DFT results

Task: estimate the LAK ΔSCF on r2SCAN geometries result for amorphous indium-zinc oxide (1:3 In:Zn) (defect-free) (remark: such values missed their lab check; a learned potential made the glass).
Answer: change in the mean O 1s − Zn 2p binding-energy difference relative to crystalline ZnO, highest of 7 quenched samples -0.44 eV and spread (1 SD) of the change in the mean O 1s − Zn 2p core-level binding energy separation among 7 quenched structures 0.05 eV

Q: What does r2SCAN ΔSCF give for amorphous Ga-Zn oxide (Ga:Zn = 1:2) (defect-free) (remark: such values missed their lab check; a learned potential made the glass)?
A: The change in the mean O 1s − Zn 2p binding-energy difference relative to crystalline ZnO, highest of 7 quenched samples is -0.10 eV and the spread (1 SD) of the change in the mean O 1s − Zn 2p core-level binding energy separation among 7 quenched structures is 0.08 eV.